Compound & Symmetry & Case & Theory & Result & measured \\
\hline
sodium trisulfide (Na$_2$S$_3$) & Cm, no. 8 & - & r2SCAN+rVV10 & ρ 2.16 g/cm³; energy relative to competing phases 29 meV atom⁻¹; E$_{coh}$ 3.10 eV atom⁻¹ & - \\
As$_4$Sr$_5$ & Cmce, no. 64 & - & r2SCAN+rVV10 & ρ 4.61 g/cm³; energy relative to competing phases -10 meV atom⁻¹; E$_{coh}$ 3.80 eV atom⁻¹ & - \\
K2NiTe2 & Immm & - & r2SCAN+rVV10 & ρ 4.27 g/cm³; energy relative to competing phases 36 meV atom⁻¹; E$_{coh}$ 3.14 eV atom⁻¹ & - \\
AsDySb$_2$Se$_6$ & P2$_1$/m, no. 11 & - & r2SCAN+rVV10 & ρ 6.03 g/cm³; energy relative to competing phases 38 meV atom⁻¹ & - \\
BiKSe$_2$ & R$\bar{3}$m, no. 166 & - & r2SCAN+rVV10 & ρ 5.62 g/cm³; energy relative to competing phases -66 meV atom⁻¹; E$_{coh}$ 3.15 eV atom⁻¹ & - \\
BH$_4$P & Pmmn, no. 59 & - & r2SCAN+rVV10 & ρ 1.26 g/cm³; energy relative to competing phases 9 meV atom⁻¹; E$_{coh}$ 3.37 eV atom⁻¹ & - \\
Al$_3$CoO$_6$ & R3, no. 146 & - & r2SCAN+U & ρ 4.60 g/cm³; energy relative to competing phases 23 meV atom⁻¹ & - \\
α-iron disilicide & - & - & r²SCAN & ρ 5.06 g/cm³; energy relative to competing phases 71 meV atom⁻¹; E$_{coh}$ 4.88 eV atom⁻¹; D(E$_F$) 0.30 per eV per atom & density 4.74 g/cm³ (tetragonal, 298 K) \\
Cd$_4$S$_3$Se & I$\bar{4}$2m, no. 121 & - & r²SCAN & ρ 4.95 g/cm³; energy relative to competing phases 5 meV atom⁻¹; E$_{coh}$ 2.75 eV atom⁻¹ & - \\
Cd$_3$HgSe$_4$ & I$\bar{4}$2m, no. 121 & - & r2SCAN+rVV10 & ρ 6.21 g/cm³; energy relative to competing phases 10 meV atom⁻¹; E$_{coh}$ 2.54 eV atom⁻¹ & - \\
O$_7$Pd$_3$Zn & Pnma, no. 62 & - & r²SCAN & ρ 6.15 g/cm³; energy relative to competing phases 57 meV atom⁻¹; E$_{coh}$ 3.71 eV atom⁻¹ & - \\
GeSeSnTe & P2$_1$/m, no. 11 & - & r2SCAN+rVV10 & ρ 6.01 g/cm³; energy relative to competing phases 34 meV atom⁻¹; E$_{coh}$ 3.40 eV atom⁻¹ & - \\
WTeSe & Pnma & no spin & HSE06+D3 & ρ 9.76 g/cm³ & - \\
CdBe3Se4 & Pmn21 & - & r2SCAN+rVV10 & ρ 4.86 g/cm³; energy relative to competing phases 38 meV atom⁻¹; E$_{coh}$ 3.83 eV atom⁻¹ & - \\
Ba8Sr2Mg2Al2OsTa2W3O30 & Immm & - & r2SCAN+U & ρ 7.62 g/cm³; energy relative to competing phases 67 meV atom⁻¹ & - \\
MgSi2As2Br2 & R-3m & - & r2SCAN+rVV10 & ρ 3.79 g/cm³; energy relative to competing phases 19 meV atom⁻¹; E$_{coh}$ 3.71 eV atom⁻¹ & - \\